DFT results

an O vacancy near the interface of SiO2 on Si0.75Ge0.25(001) strained to Si, 0.9 Å into the Si0.75Ge0.25 from interface 1, total charge +1, reaction: Si-H-Si → Si-Si + H on a nearby anion
functional: r2SCAN meta-GGA
remark: one path at one site in one model; not checked against measurements
forward barrier: 1.80 eV
reverse barrier: 0.93 eV
reaction energy (final less initial state): 0.86 eV

near-interface Si dangling bond with two C and one N back-bonds at nitrided SiO₂ on 4H-SiC(112̄0), 0.6 Å into the 4H-SiC from interface 1, total charge 0, reaction: Si-H + H′2 → Si-H′ + HH′
functional: r2SCAN+rVV10
remark: one path at one site in one model; an end point may not be fully relaxed; the same calculation in HSE06 missed its lab check
forward barrier: 2.08 eV
reverse barrier: 1.76 eV
reaction energy (final less initial state): 0.33 eV

an O vacancy near the interface of nitrided SiO2 on Si(001), 1.1 Å into the Si from interface 1, total charge 0, reaction: Si-Si + H2 → Si-H + H-Si
functional: RPBE
remark: one path at one site in one model; not checked against measurements
forward barrier: 1.80 eV
reverse barrier: 1.44 eV
reaction energy (final less initial state): 0.36 eV

O vacancy near the amorphous SiO₂/amorphous InGaZnO₄ interface (model 2), 1.3 Å into the amorphous InGaZnO4 from interface 2, total charge +2, reaction: H in the O vacancy + H on a nearby anion → the vacancy + H2
functional: HSE06 hybrid DFT
remark: one path at one site in one model; the reactants have a lower arrangement; not checked against measurements
forward barrier: 0.37 eV
reaction energy (final less initial state): 0.18 eV

near-interfacial oxygen vacancy in the GeO₂/Ge(001) system, 0.6 Å into the amorphous GeO2 from interface 1, total charge 0, reaction: Ge-Ge + H2O → Ge-OH + H-Ge
functional: HISS
remark: one path at one site in one model; an end point may not be fully relaxed; may include a change elsewhere in the stack; not checked against measurements
forward barrier: 0.50 eV
reverse barrier: 1.17 eV
reaction energy (final less initial state): -0.67 eV

a Si dangling bond (backed by two Si and one O) near the interface of HfO2/SiO2 on Si(001), 0.6 Å into the Si from interface 1, the upper (001) face of Si against SiO2, total charge 0, reaction: Si• + H2S → Si-SH + H
functional: r2SCAN+rVV10
remark: one path at one site in one model; the released atom ends up bonded, not free; more than one step, with one saddle converged; not checked against measurements
forward barrier: 0.26 eV
reverse barrier: 1.32 eV

dangling bond on an N atom bonded to three Ga, near Si₃N₄/polar-GaN interfaces, 0.9 Å into the GaN from interface 2, the N face, (000-1), of GaN against Si3N4, total charge 0, reaction: N-H → bare N + H on a nearby anion
functional: r2SCAN meta-GGA
remark: one path at one site in one model; not checked against measurements
forward barrier: 0.45 eV
reverse barrier: 0.32 eV
reaction energy (final less initial state): 0.13 eV